Simulation summary

MgZr₂N₃ (Pnma) / DFT (r2SCAN) / T_vis of a 10 nm film 84 % / bandwidth of hyperbolic dispersion 0.00 eV / avg. Im ε_inter for λ from 800 to 2500 nm 7.9
La₂O₂(CO₃) (Cmcm) / DFT (r2SCAN) / NN C–O separation 1.28 Å / NN La–O separation 2.43 Å
Nb₃Mn₈Ru (P3m1) / DFT (r2SCAN) / mean Bader charge on niobium atoms 0.73 e / mean Bader charge on manganese atoms -0.16 e / mean Bader charge on ruthenium atoms -0.91 e
Cr2FeNi9 (P4/mmm) / DFT (r2SCAN) / Cr 3d projected DOS at the Fermi level (states/eV per Cr atom) 1.61 / Fe 3d projected DOS at the Fermi level (states/eV per Fe atom) 0.17 / Ni 3d projected DOS at the Fermi level (states/eV per Ni atom) 0.81
Sr₂RhO₃ (Immm) / DFT (r2SCAN) / hydrostatic pressure coefficient of the energy gap -28.7 meV/GPa / theoretical band gap volume deformation potential 3.12 eV / theoretical hydrostatic deformation potential of the lowest direct gap (dE/d ln V) 3.07 eV / logarithmic volume derivative of the magnetic moment 0.69 / hydrostatic bulk modulus 109 GPa
LaRhCuGa₂ (P4/nmm) / DFT (r2SCAN) / V_zz at the Cu nucleus 1.80 ×10²¹ V/m² / copper electric field gradient (EFG) asymmetry parameter 0.00 / magnitude of the Cu quadrupole coupling constant 9.57 MHz / highest-frequency Cu NQR line 4.78 MHz
Ta2Ni3Ru3 (Pmmm) / DFT (r2SCAN) / atomic volume 13.3 Å³/atom
YRh₂Sn (P6₃/mmc) / DFT (r2SCAN) / optical reflectivity R at 450 nm 52 % / optical reflectivity R at 550 nm 57 % / optical reflectivity R at 633 nm 59 % / optical reflectivity R at 650 nm 60 %
CePt2GaSi (P4/nmm) / DFT (r2SCAN) / per-atom electron population of the occupied Ce(5d) states 2.2 / E_F-referenced center of mass of the occupied Ce 5d partial DOS -2.84 eV / per-atom electron population of the occupied Ce(4f) states 1.1 / E_F-referenced center of mass of the occupied Ce 4f partial DOS -0.44 eV / per-atom electron population of the occupied Pt(5d) states 8.9 / E_F-referenced center of mass of the occupied Pt 5d partial DOS -4.02 eV
TiNi₆Al (P4/mmm) / DFT (r2SCAN) / volume-normalised absorption cross-section of a small spherical particle in water over 400–700 nm 11 μm²/μm³ / volume-normalised absorption cross-section of a small spherical particle in water over 700–1350 nm 2.4 μm²/μm³
La₃TcO₇ (Cmcm) / DFT (r2SCAN) / energy separation to the next valence band of the same spin 0.03 eV
YMgO(BO₃) (Pnma) / hybrid DFT (HSE06) / theoretical smallest direct gap 6.13 eV / theoretical fundamental gap including spin–orbit effects 6.13 eV